- Cs2PdHg2Cl8 (C2/m): r²SCAN+rVV10 ⟨d⟩ from the Cs site to its 10 NNs 3.531 Å